DFT results

r2SCAN meta-GGA predicts that barium hexafluorotitanate [R3̄m, No. 166] has a mean Bader basin volume (Ba) of 23.0 Å³, a mean Bader basin volume (Ti) of 6.4 Å³ and a mean Bader basin volume (F) of 14.2 Å³.
r2SCAN meta-GGA predicts that Nb3AuN [Cmcm] has a mean Bader basin volume (Nb) of 14.6 Å³, a mean Bader basin volume (Au) of 22.9 Å³ and a mean Bader basin volume (N) of 9.9 Å³.